Within r2SCAN+rVV10, the (010) surface of AgCdInS3 (Cm) is found to have a surface energy of 0.53 J/m².
monoclinic Se7 Sn5 (C2/m) was studied in r²SCAN (remark: without scattering by electrons), where its lattice thermal conductivity along a at 300 K by the Boltzmann equation in r2SCAN equals 0.49 W/(m K), its lattice thermal conductivity along b at 300 K by the Boltzmann equation in r2SCAN equals 1.72 W/(m K), its lattice thermal conductivity along c at 300 K by the Boltzmann equation in r2SCAN equals 0.36 W/(m K), its mean lattice thermal conductivity with one isotope of each element at 300 K by the Boltzmann equation in r2SCAN equals 0.86 W/(m K) and its lattice thermal conductivity in its best direction at 300 K by the Boltzmann equation in r2SCAN equals 1.72 W/(m K).
Within BSE on r2SCAN, trigonal Al1 Ga1 N2 (P3m1) is found to have a linear dichroism of the N K edge of 1.61 Mb and a depth of the N K edge's first peak under the conduction band by the Bethe-Salpeter equation of -1.2 eV.
rhombohedral La6 O12 W1 (R-3) (temperature: 300) was studied in HSE06, where its lattice thermal conductivity in its best direction at 300 K by the Boltzmann equation in HSE06 equals 3.76 W/(m K), its mean lattice thermal conductivity with one isotope of each element at 300 K by the Boltzmann equation in HSE06 equals 3.15 W/(m K), its share of the heat-carrying phonons' scattering that is by four-phonon collisions at 300 K by the Boltzmann equation in HSE06 equals 7.1 %, its free path beyond which half of the heat is carried at 300 K by the Boltzmann equation in HSE06 equals 29.3 nm, its lattice thermal conductivity along a at 300 K by the Boltzmann equation in HSE06 equals 2.84 W/(m K) and its lattice thermal conductivity along b at 300 K by the Boltzmann equation in HSE06 equals 2.84 W/(m K).
PtAg2 (P-3m1) was studied in r²SCAN, where its volume equals 16.3 Å³ per atom.
Within the Bethe-Salpeter equation for an X-ray absorption spectrum (on r2SCAN's bands), Ba2TiOF6 (Cc) is found to have a cross-section at the first peak of the O K edge by the Bethe-Salpeter equation of 2.35 Mb.
Within r2SCAN+U, cryptomelane KMn<sub>6</sub>O<sub>12</sub> (I4/m) is found to have a lowest optical vibration at Γ of 70 cm⁻¹.
the hexagonal In3 Sb3 Ti10(11-22) surface (P-62m) was studied in r²SCAN, where its surface energy equals 1.50 J/m².